Calculated properties

monoclinic SnBa₂Ge (#11) by r2SCAN meta-GGA → average Ba Bader charge 1.16 e, average Sn Bader charge -1.05 e, average Ge Bader charge -1.28 e
monoclinic Cu₂PtNi₆ (#12) by r2SCAN meta-GGA → average Ni Bader charge 0.07 e, average Pt Bader charge -0.67 e, average Cu Bader charge 0.12 e